Computed values

formula & system & functional & remark & result \\
\hline
amorphous InGaZnO4 generated with a cooling rate of 270 K/ps & In atom (bonded to 6 O at 2.09 to 2.19 Å), quenched structure 7, no defects & r²SCAN with semicore states & such values missed their lab check, which had only other elements; a learned potential made the glass; the sign means little, as η is near 1 & ¹¹⁵In quadrupole coupling C_Q (eQV_zz/h) 151 MHz \\
amorphous In-Ga-Zn-O (In:Ga:Zn = 4:2:3) & In atom (bonded to 6 O; 3.45 Å from the defect) at interstitial H (charge -1; as H on metal; nearest metals In at 1.8 Å, In at 2.1 Å, Zn at 2.5 Å, Ga at 2.5 Å and Zn at 3.2 Å) & LAK on r²SCAN geometries & such values missed their lab check, which had only other elements; a learned potential made the glass; usually not the lowest form at this charge; the sign means little, as η is near 1 & ¹¹⁵In quadrupole coupling C_Q (eQV_zz/h) -192 MHz \\
amorphous In-Ga-Zn-O (In:Ga:Zn = 1:1:2) & In atom (bonded to 6 O; 3.64 Å from the defect) at an O vacancy holding one H (charge -1; as H on metal; the missing O was bonded to 2 In and 2 Zn; nearest metals In at 1.7 Å, Zn at 1.9 Å, Zn at 2.0 Å, Zn at 2.6 Å and Zn at 3.3 Å) & r²SCAN & such values missed their lab check, which had only other elements; a learned potential made the glass; it may ionize in a larger cell; metals trap two of the electrons, and in HSE06 such forms are almost never as stable as charge +1; includes a lasting rearrangement of the glass & ¹¹⁵In quadrupole coupling C_Q (eQV_zz/h) 139 MHz; quadrupolar asymmetry 0.63 \\
amorphous In-Ga-Zn-O (In:Ga:Zn = 5:1:3) & In atom (bonded to 5 O at 2.05 to 2.17 Å), quenched structure 3, no defects & LAK on r²SCAN geometries & such values missed their lab check, which had only other elements; a learned potential made the glass & ¹¹⁵In quadrupole coupling C_Q (eQV_zz/h) -175 MHz \\
amorphous In-Zn oxide (In:Zn = 1:2) & In atom (bonded to 6 O; 2.71 Å from the defect) at an O vacancy holding two H (charge +2; as one H on metal and a hydroxyl; the missing O was bonded to 2 In and 2 Zn; nearest metals Zn at 1.9 Å, In at 2.0 Å, In at 2.3 Å, Zn at 3.0 Å and Zn at 3.5 Å) & r²SCAN & such values missed their lab check, which had only other elements; a learned potential made the glass & ¹¹⁵In quadrupole coupling C_Q (eQV_zz/h) 91 MHz; quadrupolar asymmetry 0.51 \\
amorphous In-Ga-Zn-O (In:Ga:Zn = 2:1:2) & In atom (bonded to 6 O; 3.41 Å from the defect) at interstitial H (charge +1; as a hydroxyl; nearest metals Ga at 2.3 Å, Zn at 2.5 Å, In at 2.5 Å, Ga at 2.6 Å and Zn at 2.9 Å) & r²SCAN & such values missed their lab check, which had only other elements; a learned potential made the glass & ¹¹⁵In quadrupole coupling C_Q (eQV_zz/h) 337 MHz; quadrupolar asymmetry 0.85 \\
amorphous In-Ga-Zn oxide (In:Ga:Zn = 4:1:1) & In atom (bonded to 6 O at 2.12 to 2.33 Å), defect-free, quenched sample 3 & LAK on r²SCAN geometries & such values missed their lab check, which had only other elements; a learned potential made the glass & ¹¹⁵In quadrupole coupling C_Q (eQV_zz/h) 116 MHz \\
amorphous indium-gallium oxide (3:1 In:Ga) & In atom (bonded to 6 O at 2.13 to 2.36 Å), quenched structure 2, no defects & r²SCAN with semicore states & such values missed their lab check, which had only other elements; a learned potential made the glass & ¹¹⁵In quadrupole coupling C_Q (eQV_zz/h) 199 MHz \\
amorphous In-Ga-Zn oxide (In:Ga:Zn = 10:1:1) & In atom (bonded to 4 O; 3.67 Å from the defect) at an O vacancy holding one H (charge -1; as H on metal; the missing O was bonded to 4 In; nearest metals In at 1.7 Å, In at 1.9 Å, In at 2.2 Å, In at 3.1 Å and In at 3.7 Å) & LAK on r²SCAN geometries & such values missed their lab check, which had only other elements; a learned potential made the glass; it may ionize in a larger cell; metals trap two of the electrons, and in HSE06 such forms are almost never as stable as charge +1 & ¹¹⁵In quadrupole coupling C_Q (eQV_zz/h) 103 MHz \\
amorphous In-Ga-Zn-O (In:Ga:Zn = 2:2:1) & In atom (bonded to 7 O; 3.27 Å from the defect) at interstitial H (charge -1; as a hydroxyl; nearest metals Zn at 2.6 Å, In at 2.7 Å, In at 2.8 Å, In at 3.0 Å and Ga at 3.2 Å) & HSE06 on r²SCAN geometries & such values missed their lab check, which had only other elements; a learned potential made the glass; metals trap two of the electrons, and in HSE06 such forms are almost never as stable as charge +1; includes a lasting rearrangement of the glass & ¹¹⁵In quadrupole coupling C_Q (eQV_zz/h) 245 MHz \\
amorphous In-Ga-Zn oxide (In:Ga:Zn = 1:3:6) & In atom (bonded to 4 O; to 5 O without the defect; 2.84 Å from the defect) at an O vacancy holding one H (charge +1; as H on metal; the missing O was bonded to 1 In, 1 Ga and 2 Zn; nearest metals Ga at 1.9 Å, Zn at 2.0 Å, Zn at 2.4 Å, In at 2.8 Å and Zn at 3.6 Å) & LAK on r²SCAN geometries & such values missed their lab check, which had only other elements; a learned potential made the glass & ¹¹⁵In quadrupole coupling C_Q (eQV_zz/h) 280 MHz \\
amorphous In-Ga oxide (In:Ga = 1:1) & In atom (bonded to 4 O; to 5 O without the defect; 3.89 Å from the defect) at an O vacancy holding one H (charge -1; as H on metal; the missing O was bonded to 1 In and 2 Ga; nearest metals In at 1.5 Å, Ga at 1.7 Å, Ga at 2.7 Å, Ga at 3.5 Å and In at 3.7 Å) & LAK on r²SCAN geometries & such values missed their lab check, which had only other elements; a learned potential made the glass; metals trap two of the electrons, and in HSE06 such forms are almost never as stable as charge +1 & ¹¹⁵In quadrupole coupling C_Q (eQV_zz/h) 266 MHz \\
amorphous In-Ga-Zn-O (In:Ga:Zn = 3:1:2) & In atom (bonded to 5 O; 3.79 Å from the defect) at an O vacancy holding one H (charge +1; as H on metal; the missing O was bonded to 1 In and 3 Zn; nearest metals Zn at 2.0 Å, In at 2.1 Å, Zn at 2.4 Å, Zn at 2.5 Å and Zn at 3.4 Å) & HSE06 on r²SCAN geometries & such values missed their lab check, which had only other elements; a learned potential made the glass & ¹¹⁵In quadrupole coupling C_Q (eQV_zz/h) 175 MHz \\
a-In2O3 & In atom (bonded to 6 O; 3.52 Å from the defect) at an O vacancy holding two H (charge +2; as one H on metal and a hydroxyl; the missing O was bonded to 4 In; nearest metals In at 2.0 Å, In at 2.1 Å, In at 2.7 Å, In at 2.8 Å and In at 3.8 Å) & HSE06 on r²SCAN geometries & such values missed their lab check, which had only other elements; a learned potential made the glass & ¹¹⁵In quadrupole coupling C_Q (eQV_zz/h) -84 MHz \\
amorphous indium-zinc oxide (1:3 In:Zn) & In atom (with a share of the trapped electrons; neighbours O at 2.05, 2.12, 2.14 and 2.41 Å; nearest metal Zn at 2.90 Å; 1.98 Å from the defect) at an O vacancy (charge 0; the missing O was bonded to 1 In and 3 Zn; nearest metals Zn at 1.7 Å, Zn at 1.8 Å, In at 2.0 Å, Zn at 2.4 Å and In at 3.3 Å) & LAK on r²SCAN geometries & such values missed their lab check, which had only other elements; a learned potential made the glass & ¹¹⁵In quadrupole coupling C_Q (eQV_zz/h) 124 MHz; quadrupolar asymmetry 0.29 \\
amorphous In-Ga-Zn-O (In:Ga:Zn = 3:2:1) & In atom (bonded to 5 O; to 6 O without the defect; 2.38 Å from the defect) at an O vacancy (charge +2; the missing O was bonded to 4 In; nearest metals In at 2.4 Å, In at 2.6 Å, In at 2.6 Å, In at 2.7 Å and Ga at 3.8 Å) & r²SCAN & such values missed their lab check, which had only other elements; a learned potential made the glass & ¹¹⁵In quadrupole coupling C_Q (eQV_zz/h) 251 MHz; quadrupolar asymmetry 0.28 \\
amorphous indium-zinc oxide (5:1 In:Zn) & In atom (bonded to 6 O; 2.57 Å from the defect) at an O vacancy holding two H (charge +2; as one H on metal and a hydroxyl; the missing O was bonded to 4 In and 1 Zn; nearest metals Zn at 2.0 Å, In at 2.3 Å, In at 2.6 Å, In at 2.7 Å and In at 2.8 Å) & HSE06 on r²SCAN geometries & such values missed their lab check, which had only other elements; a learned potential made the glass; the sign means little, as η is near 1 & ¹¹⁵In quadrupole coupling C_Q (eQV_zz/h) 170 MHz \\
amorphous In-Ga-Zn-O (In:Ga:Zn = 2:1:1) & In atom (bonded to 6 O at 2.07 to 2.45 Å), quenched structure 6, no defects & LAK on r²SCAN geometries & such values missed their lab check, which had only other elements; a learned potential made the glass; the sign means little, as η is near 1 & ¹¹⁵In quadrupole coupling C_Q (eQV_zz/h) 204 MHz \\
amorphous In-Ga-Zn-O (In:Ga:Zn = 2:1:3) & In atom (bonded to 5 O at 2.03 to 2.19 Å), quenched structure 2, no defects & LAK on r²SCAN geometries & such values missed their lab check, which had only other elements; a learned potential made the glass & ¹¹⁵In quadrupole coupling C_Q (eQV_zz/h) -326 MHz \\
amorphous In-Ga-Zn oxide (In:Ga:Zn = 1:1:4) & In atom (bonded to 6 O at 2.12 to 2.51 Å), defect-free, quenched sample 2 & r²SCAN & such values missed their lab check, which had only other elements; a learned potential made the glass & ¹¹⁵In quadrupole coupling C_Q (eQV_zz/h) 256 MHz; quadrupolar asymmetry 0.38 \\
amorphous In-Zn oxide (In:Zn = 1:5) & In atom (bonded to 5 O at 2.13 to 2.30 Å), defect-free, quenched sample 2 & LAK on r²SCAN geometries & such values missed their lab check, which had only other elements; a learned potential made the glass & ¹¹⁵In quadrupole coupling C_Q (eQV_zz/h) 234 MHz \\